DFT results

compound; system; theory; remark; result
gas-phase reaction AsMe2(OMe) → AsMe2 + OMe; -; r2SCAN-D4//PBE0-D3(BJ); not checked against measurements; bond-breaking enthalpy at 298 K 276.3 kJ mol⁻¹
gas-phase reaction HfCl3(NHMe) → HfCl3 + NHMe; -; PBE0-D3(BJ); not checked against measurements; "bond-breaking enthalpy at 298 K 408.8 kJ mol⁻¹; ΔS(298 K, 1 bar) for the reaction 165 J/(mol K)"
the gas-phase reaction Ca(OMe)2 → Ca(OMe) + OMe; -; ωB97M-V//PBE0-D3(BJ); not checked against measurements; "bond-breaking enthalpy at 298 K 399.2 kJ mol⁻¹; ΔrG (298 K, 1 bar) 357 kJ mol⁻¹; ΔrG (500 K, 1 bar) 326 kJ mol⁻¹; ΔrG (700 K, 1 bar) 295 kJ mol⁻¹"
gas-phase reaction TiF2Cl2 → TiFCl2 + F; -; r2SCAN-D4//PBE0-D3(BJ); -; bond-breaking enthalpy at 298 K 565.6 kJ mol⁻¹
gas-phase reaction P(CF3)3 → P(CF3)2 + CF3; -; ωB97M(2)//PBE0-D3(BJ); -; bond-breaking enthalpy at 298 K 294.3 kJ mol⁻¹
gas-phase reaction BCl2(hfac) → BCl2 + hfac; hfac: hexafluoroacetylacetonato; ωB97M-V//PBE0-D3(BJ); not checked against measurements; "bond-breaking enthalpy at 298 K 541.4 kJ mol⁻¹; ΔrG (298 K, 1 bar) 476 kJ mol⁻¹; ΔrG (500 K, 1 bar) 430 kJ mol⁻¹; ΔrG (700 K, 1 bar) 385 kJ mol⁻¹"
gas-phase reaction AuMe3(NMe3) → AuMe3 + NMe3; -; ωB97M(2)//PBE0-D3(BJ); this method missed its lab check; bond-breaking enthalpy at 298 K 129.1 kJ mol⁻¹
the gas-phase reaction Ta(NtBu)(OH)3 → Ta(NtBu)(OH)2 + OH; -; CCSD(T)//PBE0-D3(BJ); not checked against measurements; bond-breaking enthalpy at 298 K 522.6 kJ mol⁻¹
the gas-phase reaction Ba(dmamp)2 → Ba(dmamp) + dmamp; dmamp: 1-dimethylamino-2-methyl-2-propoxo; ωB97M-V//PBE0-D3(BJ); not checked against measurements; "bond-breaking enthalpy at 298 K 437.6 kJ mol⁻¹; ΔrG (298 K, 1 bar) 373 kJ mol⁻¹; ΔrG (500 K, 1 bar) 325 kJ mol⁻¹; ΔrG (700 K, 1 bar) 278 kJ mol⁻¹"
the gas-phase reaction Ag(NEt2) → Ag + NEt2; -; CCSD(T)//PBE0-D3(BJ); not checked against measurements; bond-breaking enthalpy at 298 K 139.5 kJ mol⁻¹
the gas-phase reaction Ga(NMe2)2 → Ga(NMe2) + NMe2; -; CCSD(T)//PBE0-D3(BJ); not checked against measurements; bond-breaking enthalpy at 298 K 100.7 kJ mol⁻¹
gas-phase reaction AlMe2(SiMe3) → AlMe2 + SiMe3; -; PBE0-D3(BJ); not checked against measurements; "bond-breaking enthalpy at 298 K 272.6 kJ mol⁻¹; ΔS(298 K, 1 bar) for the reaction 146 J/(mol K)"
gas-phase reaction CuCl(thf) → CuCl + THF; thf: tetrahydrofuran; r2SCAN-D4//PBE0-D3(BJ); this method missed its lab check; bond-breaking enthalpy at 298 K 151.5 kJ mol⁻¹
gas-phase reaction Ta(NEt)(OiPr)3 → Ta(NEt)(OiPr)2 + OiPr; -; PBE0-D3(BJ); not checked against measurements; "bond-breaking enthalpy at 298 K 470.1 kJ mol⁻¹; ΔS(298 K, 1 bar) for the reaction 217 J/(mol K)"
gas-phase reaction PtF5 → PtF4 + F; -; r2SCAN-D4//PBE0-D3(BJ); "not checked against measurements; spin-orbit coupling is treated only roughly"; bond-breaking enthalpy at 298 K 153.7 kJ mol⁻¹
gas-phase reaction Sr(thd)2 → Sr(thd) + thd; thd: 2,2,6,6-tetramethyl-3,5-heptanedionato; PBE0-D3(BJ); not checked against measurements; "bond-breaking enthalpy at 298 K 483.8 kJ mol⁻¹; ΔS(298 K, 1 bar) for the reaction 221 J/(mol K)"
the gas-phase reaction ScI → Sc + I; -; PBE0-D3(BJ); "not checked against measurements; a ground state's spin is unsure"; "bond-breaking enthalpy at 298 K 304.2 kJ mol⁻¹; ΔS(298 K, 1 bar) for the reaction 101 J/(mol K)"
gas-phase reaction Pb(OtBu)2 → Pb(OtBu) + OtBu; -; ωB97M-V//PBE0-D3(BJ); not checked against measurements; "bond-breaking enthalpy at 298 K 273.1 kJ mol⁻¹; ΔrG (298 K, 1 bar) 217 kJ mol⁻¹; ΔrG (500 K, 1 bar) 176 kJ mol⁻¹; ΔrG (700 K, 1 bar) 136 kJ mol⁻¹"
gas-phase reaction TaCl5(NMe3) → TaCl5 + NMe3; -; CCSD(T)//PBE0-D3(BJ); not checked against measurements; bond-breaking enthalpy at 298 K 109.3 kJ mol⁻¹
gas-phase reaction Mo(CF3)Cl5 → MoCl5 + CF3; -; PBE0-D3(BJ); -; "bond-breaking enthalpy at 298 K 22.9 kJ mol⁻¹; ΔS(298 K, 1 bar) for the reaction 186 J/(mol K)"
the gas-phase reaction TiH(OMe)3 → Ti(OMe)3 + H; -; CCSD(T)//PBE0-D3(BJ); not checked against measurements; bond-breaking enthalpy at 298 K 256.5 kJ mol⁻¹
the gas-phase reaction PH2(NHMe) → PH2 + NHMe; -; ωB97M-V//PBE0-D3(BJ); not checked against measurements; "bond-breaking enthalpy at 298 K 305.9 kJ mol⁻¹; ΔrG (298 K, 1 bar) 257 kJ mol⁻¹; ΔrG (500 K, 1 bar) 223 kJ mol⁻¹; ΔrG (700 K, 1 bar) 190 kJ mol⁻¹"
the gas-phase reaction HfCl3(SH) → HfCl3 + SH; -; r2SCAN-D4//PBE0-D3(BJ); not checked against measurements; bond-breaking enthalpy at 298 K 384.7 kJ mol⁻¹
gas-phase reaction VCl → V + Cl; -; r2SCAN-D4//PBE0-D3(BJ); a ground state's spin is unsure; bond-breaking enthalpy at 298 K 481.0 kJ mol⁻¹
gas-phase reaction Zr(SiCl3)Cl3 → ZrCl3 + SiCl3; -; CCSD(T)//PBE0-D3(BJ); not checked against measurements; bond-breaking enthalpy at 298 K 239.2 kJ mol⁻¹
gas-phase reaction Si(NH2)3(NMe2) → Si(NH2)3 + NMe2; -; PBE0-D3(BJ); not checked against measurements; "bond-breaking enthalpy at 298 K 392.6 kJ mol⁻¹; ΔS(298 K, 1 bar) for the reaction 206 J/(mol K)"
gas-phase reaction SrCp2 → SrCp + Cp; -; ωB97M(2)//PBE0-D3(BJ); not checked against measurements; bond-breaking enthalpy at 298 K 372.9 kJ mol⁻¹
the gas-phase reaction In(guan)3 → In(guan)2 + guan; guan: N,N'-diisopropyl-2-dimethylamidoguanidinato; ωB97M(2)//PBE0-D3(BJ); not checked against measurements; bond-breaking enthalpy at 298 K 339.8 kJ mol⁻¹
gas-phase reaction Mn(allyl)2 → Mn(allyl) + allyl; -; ωB97M(2)//PBE0-D3(BJ); "not checked against measurements; a ground state's spin is unsure"; bond-breaking enthalpy at 298 K 255.0 kJ mol⁻¹
gas-phase reaction GeH2(py) → GeH2 + pyridine; py: pyridine; CCSD(T)//PBE0-D3(BJ); not checked against measurements; bond-breaking enthalpy at 298 K 104.4 kJ mol⁻¹
gas-phase reaction Hf(OMe)4(CO) → Hf(OMe)4 + CO; -; ωB97M-V//PBE0-D3(BJ); not checked against measurements; "bond-breaking enthalpy at 298 K 7.0 kJ mol⁻¹; ΔrG (298 K, 1 bar) -18 kJ mol⁻¹; ΔrG (500 K, 1 bar) -38 kJ mol⁻¹; ΔrG (700 K, 1 bar) -58 kJ mol⁻¹"
gas-phase reaction SnCl2(OH)2 → SnCl(OH)2 + Cl; -; PBE0-D3(BJ); -; "bond-breaking enthalpy at 298 K 351.9 kJ mol⁻¹; ΔS(298 K, 1 bar) for the reaction 132 J/(mol K)"